Computed values

Crystal	Symmetry	System	Theory	Remark	Result
gold bromide AuBr	-	2D slab	r2SCAN	-	wavenumber of the lowest-lying optical phonon at the Brillouin zone centre (negative if imaginary) 35.60 1/cm
tin cadmium oxide Sn2CdO3	Cmme, #67	-	LDA	-	formation energy -1.18 eV per atom
hafnium carbide HfC	P6_3mc, #186	-1% (0001) biaxial strain	PBE0@PBE	-	calculated smallest valence-to-conduction band gap at the same k-point 2.204 eV
ruthenium niobium oxide RuNbO4	Cmmm, #65	-1.2% [010] uniaxial strain	PBEsol	-	average DOS within approximately ±0.2 eV of the Fermi level 0.658 states/eV per atom; elastic strain energy 1.995 meV/atom; uniaxial stress (+ tensile, − compressive) -4.818 GPa
LaAuIn intermetallic	P-62m, #189	-	PW91	-	average DOS within approximately ±0.2 eV of the Fermi level 0.512 states/eV per atom
Si3Fe	Fm-3m	-	PBE	-	formation energy 0.29 eV per atom
tungsten sulfide WS3	P4/nmm, #129	-	LDA	-	formation energy -0.21 eV per atom
tungsten tin sulfide WSnS4	I-4, #82	-	MACE-MPA-0 (machine-learned potential)	without LO-TO splitting	highest optical phonon frequency at Γ 444 1/cm